DFT results

Crystal; Space group; Theory; Remark; Formation energy [eV per atom]
tetragonal Hg2PbS4Zn; I-42m; PET-OMAD-S (machine-learned potential); -; -0.4
orthorhombic N4Ti2WZr; Pmm2; SevenNet-l3i5 (machine-learned potential); -; -1.2
trigonal B2GaP2Sb; P3m1; PET-OMat-S (machine-learned potential); -; 0.0
CaZnCl4; I41/a; r2SCAN meta-GGA; -; -2.0
tetragonal CdIn2LaZn; I4mm; vdW-DF3-opt1; -; -0.4
trigonal O6SrTeZr; P312; MACE-MPA-0 (machine-learned potential); -; -2.5
monoclinic As3Ca2Mn2PRh2; C2; optB86b-vdW; doubtful: it includes the strain energy of another functional's geometry; -0.7
tetragonal CdS3Se2Zn4; I4mm; vdW-DF-cx; -; -0.7